| Formula | Symmetry | Case | Method | Result |
|---|---|---|---|---|
| Re5Ga intermetallic | Cmmm | - | DFT (PBEsol) | minimum optical phonon frequency ω_min at the Γ point (imaginary modes negative) 76.02 cm^-1 |
| NaCaLaF6 | P3 | - | PET-MAD-S 1.6 (machine-learned potential) | minimum optical phonon frequency ω_min at the Γ point (imaginary modes negative) 99.06 cm^-1 |
| silver mercury gallium telluride (AgHg2GaTe4) | I-42m | - | DFT (LDA) | minimum optical phonon frequency ω_min at the Γ point (imaginary modes negative) 18.41 cm^-1 |
| As2STeSe | P2/m | - | rVV10 | minimum optical phonon frequency ω_min at the Γ point (imaginary modes negative) -61.21 cm^-1 |
| YScGa2 intermetallic | Amm2 | - | DFT (r2SCAN) | minimum optical phonon frequency ω_min at the Γ point (imaginary modes negative) 106.0 cm^-1 |
| scandium iridium gold boride (ScIr2AuB2) | Cmmm | - | hybrid DFT (HSE06) | minimum optical phonon frequency ω_min at the Γ point (imaginary modes negative) -54.04 cm^-1 |
| MgTiGa2 intermetallic | P4/mmm | +1.6% [001] uniaxial strain, lateral dimensions fixed | PET-OMAD-S (machine-learned potential) | minimum optical phonon frequency ω_min at the Γ point (imaginary modes negative) 141.4 cm^-1 |
| Pd3CuAu2In6 | R-3 | - | SevenNet-l3i5 (machine-learned potential) | minimum optical phonon frequency ω_min at the Γ point (imaginary modes negative) 27.54 cm^-1 |
| C49 zirconium disilicide | - | -3% (001) biaxial strain | DFT (LDA) | minimum optical phonon frequency ω_min at the Γ point (imaginary modes negative) 163.9 cm^-1 |
| hexagonal close-packed aluminium | - | -1.6% [0001] uniaxial strain | DFT (r2SCAN) | minimum optical phonon frequency ω_min at the Γ point (imaginary modes negative) 172.2 cm^-1 |
| open-framework elemental silicon (Si24) | - | +1% (010) biaxial strain | hybrid DFT (HSE06) | minimum optical phonon frequency ω_min at the Γ point (imaginary modes negative) 63.74 cm^-1 |
| NbRe4 intermetallic | I4/mmm | - | DFT (PBEsol) | minimum optical phonon frequency ω_min at the Γ point (imaginary modes negative) 88.29 cm^-1 |
| Pb2SnSSe2 | P-3m1 | - | PET-OMat-S (machine-learned potential) | minimum optical phonon frequency ω_min at the Γ point (imaginary modes negative) 14.93 cm^-1 |
| indium gallium aluminum antimonide (InGaAlSb3) | Imm2 | - | DFT (PBEsol) | minimum optical phonon frequency ω_min at the Γ point (imaginary modes negative) 41.85 cm^-1; κl,avg (300 K) 12.43 W/mK; average κL at 300 K (isotopically pure) 12.54 W/mK |
| NaCl2F | P4/mmm | - | DFT (LDA) | minimum optical phonon frequency ω_min at the Γ point (imaginary modes negative) 64.10 cm^-1; direction-averaged optical dielectric constant 3.318; polarization-averaged long-wavelength refractive index 1.822; optical birefringence (extraordinary minus ordinary) 0.759 |
| Sc2AgIn intermetallic | Fm-3m | - | hybrid DFT (HSE06) | minimum optical phonon frequency ω_min at the Γ point (imaginary modes negative) 75.12 cm^-1 |